DFT results

HISS predicts that the (110) surface of NaCuC2 (P4/mmm) (15.8 Å film) has a computed min. direct gap of 2.754 eV.

HISS+SOC gives a (010) slab of monoclinic B3PAsSb (Cm) (3.4 Å film) a computed min. direct gap of 2.770 eV.